Ga6Te4SeS, neutral Te vacancy (site 4 of 4) in a sheet, 60-atom cell by DFT-r2SCAN (remark: doubtful) -> conduction band minimum below the vacuum level 4.3 eV
Ba6Ga5O (#167), neutral Vac_{Ba}, 24-atom cell by DFT-HSE06 (remark: doubtful: the average over energy may be far from the value at the Fermi level itself, and can even change the other way) -> density of states within about 0.4 eV of the Fermi energy 0.372 states/eV per atom
La3GaAl4O12 (#8) by MACE-MPA-0+D3(BJ) (machine-learned potential) -> average volume per atom 13 Å^3/atom
CaRhIrSn2 (#129), (100) facet, 8.8 Å film by vdW-DF3-opt1 -> density of states within about 0.2 eV of the Fermi energy 0.525 states/eV per atom
BaSrSI2 (P1) by B1WC (remark: doubtful: it includes the strain energy of another functional's geometry) -> energy of mixing ΔE_mix (reference states: Sr2SI2 and Ba2SI2, both in space group R-3m) 4.607 meV atom⁻¹
InP (#136), (100) facet, 7.2 Å film by DFT (LDA) -> IP 5.4 eV; vs measured: InP (F-43m): ionisation energy = 5.65 eV ((100) face, cleaned and annealed surface, UV photoemission)
Sr2Fe2OSe2F2 (I4/mmm), (100) surface, 6.0 Å film by DFT-r2SCAN -> work function 4.0 eV
NaGdSe2 (#166), (11-20) facet, 4.1 Å film by DFT-r2SCAN -> surface energy γ 0.6 J/m2
ZrCo4P2 (#136), (001) facet, 3.5 Å film by DFT-PBEsol -> magnetization M 0.5 μB per atom
Bi2Ti4O11 (#2) by r²SCAN+D3(BJ) -> computed largest energy gap near the Fermi level 2.513 eV, computed gap between the highest occupied and lowest unoccupied levels 2.513 eV; vs measured: Bi2Ti4O11 (monoclinic, C2/c): optical gap = 3.24 eV (powder, UV-Vis diffuse reflectance)
Y2Pd3AgAl4 (C222), Pt substituting for Pd (4-fold site), 1 in 9 by DFT-r2SCAN -> energy of substitution -0.6 eV
Ba3Sr3Ir3Al2Ga (Cm) by DFT-r2SCAN -> density of states within about 0.4 eV of the Fermi energy 0.768 states/eV per atom, G_VRH 7.41 GPa, Young's modulus (Voigt–Reuss–Hill average) 20.22 GPa, highest Γ-point phonon frequency of the simulation cell 324.9 1/cm, energy of mixing ΔE_mix (reference states: BaSrIrGa and BaSrIrAl, both in space group R3m) -2.409 meV atom⁻¹, Voigt-Reuss-Hill Poisson ratio ν_VRH 0.365
Au3Ag2In3 (#193), (10-11) facet, 11.0 Å film by DFT-r2SCAN -> density of states within about 0.2 eV of the Fermi energy 0.323 states/eV per atom
BaSr2Bi2 (#164) by DFT-PBEsol -> mass per unit volume 5.904 g/cm³, mean nearest-neighbour distance 3.437 Å, lattice constant a 5.713 Å, mean interatomic distance between strontium and its 11 nearest neighbouring atoms 3.834 Å, mean interatomic distance between barium and its 11 nearest neighbouring atoms 3.824 Å
TiCo3 (#139) by WC -> magnetization M 0.7 μB per atom
Mg4Pt2Ag (#166), (10-11) facet, 11.5 Å film by r²SCAN+SOC (remark: doubtful) -> density of states within about 0.2 eV of the Fermi energy 0.345 states/eV per atom
InGa6As7 (#119), neutral In_{As} (site 1 of 4), 28-atom cell by DFT-HSE06 (remark: doubtful) -> total spin moment ms of the cell 0.000 Bohr magnetons
NbW4CN4 (#156), B_{N} (site 2 of 4), 1 in 16 by optPBE-vdW -> density of states within about 0.4 eV of the Fermi energy 0.371 states/eV per atom
ScCu5 (#216), Ti_{Sc}, 1 in 4 by r²SCAN+rVV10 -> density of states within about 0.4 eV of the Fermi energy 0.508 states/eV per atom
HfSSe (#15), freestanding sheet, 1 layer by r²SCAN+D3(BJ) -> conduction band minimum below the vacuum level 5.0 eV
YSc2GaN (#123), neutral B_{i}, 30-atom cell, from the pure elements by SevenNet-0 (machine-learned potential) -> ΔEf 0.0 eV
Te (P3121), (0001) surface, 9.9 Å film by DFT-r2SCAN -> mean nearest-neighbour distance 2.773 Å, slab thickness between the outermost nuclei 7.019 Å, shortest interatomic distance d_min 2.682 Å
Zr2TiN2 (#12), neutral Vac_{Zr} (4-fold site), 30-atom cell by DFT-PBEsol -> density of states within about 0.4 eV of the Fermi energy 0.480 states/eV per atom
CuIrS2 (P21/m) by PET-OMat-S (machine-learned potential) -> lowest optical phonon frequency at Γ (imaginary shown as negative) 25.67 1/cm
YRh4Si2 (#136), neutral Vac_{Y}, 28-atom cell, from the pure elements by DFT (LDA) (remark: doubtful: it includes the strain energy of another functional's geometry) -> ΔEf 5.1 eV
ordered Mg0.25Hg0.75Te (#215) by PBEsol+D3(BJ) -> computed gap between the highest occupied and lowest unoccupied levels 0.124 eV
ScBiO3 (#14), (100) facet, 13.0 Å film by DFT-HSE06 -> surface energy γ 0.4 J/m2
VCrFe2 (F-43m), (110) surface, 6.0 Å film by DFT-PBEsol (remark: doubtful) -> surface energy γ 3.1 J/m2
W2IrPt (#123), (110) facet, 3.9 Å film by DFT-r2SCAN -> work function 4.6 eV
LaRh2SbAs (#129), (100) facet, 6.6 Å film by PET-OMat-S (machine-learned potential) -> surface energy γ 1.0 J/m2
Sr2Au2Al (#12), neutral Vac_{Sr} (8-fold site), 30-atom cell, from the pure elements by SevenNet-0 (machine-learned potential) -> ΔEf 1.5 eV
ordered TiMo4Ge1.5Si1.5 (#1), neutral Vac_{Ge} (next to 2 Ge and 8 Mo), 32-atom cell, from the pure elements by TM (remark: doubtful: it includes the strain energy of another functional's geometry) -> ΔEf 1.4 eV